Crystal, Symmetry, Case, Functional, Remark, Net moment [μB per atom]
Co3Cu2Al2, R3m, "(11-20) surface, 6.5 Å film", N12, -, 0.65
orthorhombic Fe4PdNi5, Pmmm, "(110) facet, 8.2 Å slab", DFT-PBEsol, -, 1.47
monoclinic CoPdNi, C2/m, "(100) facet, 5.3 Å slab", HISS, -, 1.21
TbHg, Pm-3m, "(110) surface, 10.4 Å film", DFT-PBEsol, -, 2.90
monoclinic Rb2VSe5, C2, "(001) facet, 14.8 Å slab", DFT (r2SCAN), not the ground state, 0.04
monoclinic MnPt2Se6, C2/m, "sheet, 2L", rVV10, -, 0.33
Ga3FeN4, P-43m, -, DFT (r2SCAN), not the ground state, 0.62
Co3Pt2NiSi3, P3m1, "(11-20) surface, 5.7 Å film", DFT-PBEsol, -, 0.24